- D019 MoCo3 in P63/mmc, Au substituting for Mo, 1 in 6: DFT (r2SCAN) unit-cell parameter a 5.081 Å, unit-cell edge length c 4.138 Å, avg. dopant–NN distance (12 neighbors) 2.572 Å, relative change in volume per atom 1.932 %
- Pb₃SrSb₂O in Imm2, orthorhombic: DFT (r2SCAN) average volume per atom 29.0 A^3/atom
- NaCrSe2 in R3m, (11-20) surface, 5.6 Å film: DFT-PBEsol work function Φ 4.09 eV
- Zn₆MgO₇ in Imm2, orthorhombic, neutral Zn vacancy (VZn) (site 2 of 3), 28-atom cell, from the pure elements: DFT (r2SCAN) energy of formation 6.14 eV
- Fe12Ga3Ge in Imm2: DFT (r2SCAN) calculated E_gap 0.00 eV
- TiClI₂ in Cmcm, orthorhombic, neutral Ti vacancy (VTi), 32-atom cell, from the pure elements: MACE-MPA-0+D3(BJ) (machine-learned potential) energy of formation 2.16 eV
- NiPt₃Fe₂ (1 0 1) surface in P4/mmm, tetragonal, 10.4 Å film: hybrid DFT (HSE06) (remark: doubtful: it includes the strain energy of another functional's geometry) surface energy σ 1.89 J/m^2
- W₂STe₃ in P-3m1, trigonal, Cr substitutional on W (CrW) (next to 6 Te), 1 in 12: B3PW91 calculated widest band gap in the vicinity of the Fermi level 0.916 eV, calculated E_gap (HOMO-LUMO) 0.916 eV
- FrK2As in Fm-3m, Si substituting for As, 1 in 8: r²SCANh (remark: doubtful) calculated widest band gap in the vicinity of the Fermi level 0.859 eV, calculated E_gap (HOMO-LUMO) 0.859 eV
- CrMo₂TaN₂ in P4mm, tetragonal: PBEsol+DMFT largest long-lived d-shell local moment in the paramagnetic state 2.338 Bohr magnetons, largest equal-time local magnetic moment of any d shell 2.830 Bohr magnetons
- TiHfC₂ in R3m, rhombohedral, Mn substitutional on Ti (MnTi) (site 1 of 4), 8.33% Mn: DFT (r2SCAN) unit-cell parameter a 3.180 Å, unit-cell edge length c 61.87 Å, avg. dopant–NN distance (6 neighbors) 2.188 Å, relative change in volume per atom -0.419 %
- BaSiS₃ in C2/m, monoclinic: WC (remark: doubtful: it includes the strain energy of another functional's geometry) ΔHf -1.36 eV per atom